Simulation summary

Hg3S2Se in P-4m2, P-4m2 ordering, 44% unlike pairs by PBEsol+D3 (remark: doubtful: it includes the strain energy of another functional's geometry) => energy relative to the P-4m2 order with 22% unlike pairs 0.877 meV/atom